First-principles data

Cu2InAlO4 (P-3m1), (10-10) surface, 8.1 Å film
functional: r2SCAN+rVV10
electron affinity: 4.2 eV